- amorphous SiO2 surface with OH at an areal density of 4.1 nm⁻², N atom (in a molecule with no bond to the surface; bonded to H and 2 C) of intact adsorbed imidazole, adsorbed at an areal density of 0.69/nm²: r2SCAN on r2SCAN+rVV10 geometries (remark: one small patch, and a learned potential made the glass; the surface is metastable, as it has a lower form) Bader charge of N (ground state) -1.31 e, Bader charge of N (with the core hole, counting its charge) -1.24 e, adsorbate's gain of Bader electrons with the core hole (which overstates the charge transfer) 0.08
- amorphous Si3N4 bearing 4.3 NH2 groups and 4.3 NH groups per square nanometer, surface N atom (bonded to 2 H and Si; accepting an H bond from N, donating an H bond to N; 1.0 Å below the surface's top heavy atom; one of 5 alike): r2SCAN on r2SCAN+rVV10 geometries (remark: one small patch, and a learned potential made the glass; the surface is metastable, as it has a lower form) Bader charge of N (ground state) -1.65 e, Bader charge of N (with the core hole, counting its charge) -1.42 e, range of the initial-state N 1s shifts over the like atoms (highest less lowest) 0.66 eV
- hexagonal gallium nitride, W(Ga), in the q = +3 charge state: r2SCAN Bader charge of N (mean over 4 atoms 1.9 Å from the defect's centre) -1.50 e, Bader charge of N (one atom 3.2 Å from the defect's centre) -1.61 e, Bader charge of Ga (mean over 12 atoms 3.3 Å from the defect's centre) 1.62 e
- sandwich of non-crystalline HfO2 between TiN(001) slabs (oxygen content raised by 5.2 atoms per nm²), N atom (bonded to 5 Ti at 2.10 to 2.20 Å and 1 Hf at 2.66 Å; in the electrode's outer plane) in a stack: r2SCAN (remark: one small model of the interface; the stack has a lower, rebuilt form) Bader charge of N (ground state) -1.73 e
- bare TiN(100), N atom (bonded to 2 C and Hf, and to Ti of the surface; N-C 1.46 to 1.47 Å, N-Hf 2.20 Å, N-surface Ti 2.29 Å; one of 2 alike) of intact adsorbed Hf(NMe2)4, coverage 0.86 per nm²: r2SCAN on r2SCAN+rVV10 geometries (remark: the hole is probably overscreened in this small cell) Bader charge of N (with the core hole, counting its charge) -1.22 e, adsorbate's gain of Bader electrons with the core hole (which overstates the charge transfer) 0.56
- w-aluminum nitride, Ti(Al)-H(i) complex, charge 0, atom: N with 3 Al at 1.87 to 1.92 Å and 1 Ti at 1.94 Å, 1.9 Å from the defect: r2SCAN Bader charge of N (ground state) -2.13 e, change in the Bader charge of N (from the perfect crystal) 0.27 e
- bare Ru(0001), N atom (bonded to 2 C and Ta, and to Ru of the surface; one of 3 alike) of intact adsorbed Ta(NMe2)5, coverage 0.99 per nm²: r2SCAN on r2SCAN+rVV10 geometries (remark: at best metastable, as a reacted form is lower) Bader charge of N (ground state) -1.18 e, Bader charge of N (with the core hole, counting its charge) -1.16 e, adsorbate's gain of Bader electrons with the core hole (which overstates the charge transfer) 0.71, range of the initial-state N 1s shifts over the like atoms (highest less lowest) 0.35 eV
- InP(110) (clean surface), N atom (in C6H18HfN3; bonded to 2 C and Hf; one of 2 alike) of the adsorbed product of the step Hf(NMe2)4 → Hf(NMe2)3* + NMe2*, adsorbed at an areal density of 0.68/nm²: r2SCAN on r2SCAN+rVV10 geometries (remark: the product may have lower forms) Bader charge of N (ground state) -1.25 e, Bader charge of N (with the core hole, counting its charge) -1.19 e, adsorbate's gain of Bader electrons with the core hole (which overstates the charge transfer) 0.24
- bare Mo(110) surface, N atom (bonded to 2 H, and to 2 Mo of the surface) of intact adsorbed NH2, adsorbed at an areal density of 0.89/nm²: r2SCAN on r2SCAN+rVV10 geometries Bader charge of N (ground state) -1.35 e, Bader charge of N (with the core hole, counting its charge) -1.40 e, adsorbate's gain of Bader electrons with the core hole (which overstates the charge transfer) 0.51